Calculated properties

When monoclinic Br3NPrSm [C2/m] is calculated with r2SCAN+rVV10, the shortest Sm–N bond length is 2.29 Å, the shortest Pr–N bond length is 2.44 Å, the shortest Sm–Br bond length is 2.95 Å and the shortest Pr–Br bond length is 3.02 Å. When monoclinic Ac4O7Rh [C2/m] is calculated with r2SCAN, the ΔH_f is -3.12 eV atom⁻¹. We ran r2SCAN+rVV10 shifted to the HSE06 gap on CrSe2 [R3m] and found that its refractive index at 589 nm (E ⊥ c) is 4.01 and its n (E ∥ c, λ = 589 nm) is 4.06. We ran r2SCAN+U+rVV10 on PuTiBr6 [C2/m] and found that its conduction-band effective mass at 13° from [10−1] is 1.9 m_e, its conduction-band effective mass at 14° from [101] is 7.8 m_e and its conduction-band effective mass along b is 12 m_e. When KCa2CeBr8 [P2/m] is calculated with r2SCAN+U, the ΔE_hull is 47 meV per atom and the D_calc is 3.47 g/cc. When orthorhombic Ag5Al3Sr2 [Ibam] is calculated with r2SCAN, the free-carrier plasma frequency is 3.32 eV, the v_F,rms is 4.99 ×10⁵ m/s, the electrical resistivity times electron MFP is 24.6 ×10⁻¹⁶ Ω m², the smallest principal plasma frequency is 2.71 eV, the maximum plasma frequency is 3.92 eV and the ρλ product along the best axis is 19.2 ×10⁻¹⁶ Ω m². When hexagonal LiPSr [P63/mmc] is calculated with r2SCAN, the average net Bader charge per Li atom is 0.85 e, the average net Bader charge per Sr atom is 1.41 e and the average net Bader charge per P atom is -2.26 e. We ran r2SCAN on Ca4PdPt [P4/mmm] and found that its free-carrier plasma frequency is 2.78 eV, its v_F,rms is 5.59 ×10⁵ m/s, its electrical resistivity times electron MFP is 36.4 ×10⁻¹⁶ Ω m², its smallest principal plasma frequency is 2.66 eV, its maximum plasma frequency is 2.84 eV and its ρλ product along the best axis is 35.3 ×10⁻¹⁶ Ω m². When triclinic C14H10ClN3O3S [P-1] is calculated with r2SCAN+rVV10 shifted to the HSE06 gap, the photon energy at which the direct absorption coefficient reaches 1 μm⁻¹ is 2.94 eV, the calculated onset–gap separation (E_onset − E_gap) is 0.01 eV, the photon energy at which the direct absorption coefficient reaches 10 μm⁻¹ is 3.39 eV, the direct contribution to the absorption coefficient at 589 nm is 0.00 per μm and the photovoltaic efficiency limit of a 0.5 μm film from direct optical transitions is 5.0 %. We ran r2SCAN on orthorhombic Ba2PdZn5 [Cmcm] and found that its shortest Zn–Zn bond length is 2.55 Å, its shortest Pd–Zn bond length is 2.62 Å, its shortest Ba–Pd bond length is 3.26 Å and its shortest Ba–Zn bond length is 3.29 Å. We ran r2SCAN on orthorhombic CdPt3 [Cmmm] and found that its calculated bandgap is 0.00 eV. When orthorhombic CGaHf3 [Cmcm] is calculated with r2SCAN, the density of electronic states at ε_F is 0.47 per eV per atom. We ran r2SCAN+U on Cs5PuO6 [C2/m] and found that its shortest Pu–O bond length is 2.02 Å and its shortest Cs–O bond length is 2.90 Å. We ran r2SCAN on La12Mn5C15 [P-62m] and found that its net spin moment is 0.00 μ_B/atom. When triclinic CuO6Y3 [P-1] is calculated with r2SCAN, the second-order elastic constant C44 is 64.7 GPa, the second-order elastic constant C55 is 91.2 GPa, the second-order elastic constant C66 is 49.8 GPa, the second-order elastic constant C14 is 4.0 GPa, the second-order elastic constant C15 is -7.2 GPa and the second-order elastic constant C16 is -8.7 GPa. We ran r2SCAN on orthorhombic Co3Ga8Rh2 [Cmmm] and found that its ρλ figure of merit along the worst transport axis is 21.7 ×10⁻¹⁶ Ω m².